Task: estimate the r2SCAN+rVV10 result for Hg3Ga2I2 (P2/m).
Answer: heat of formation -0.1 eV per atom

Q: What does r2SCAN+U+rVV10 give for (H3O)2LiTiF6 (C2/m)?
A: The heat of formation is -2.1 eV per atom.

Task: estimate the r²SCAN result for Ag4Au3Sn2 (C2/m).
Answer: heat of formation 0.0 eV per atom

Q: What does r²SCAN give for FeCu5Al2 (P4/mmm)?
A: The heat of formation is -0.1 eV per atom.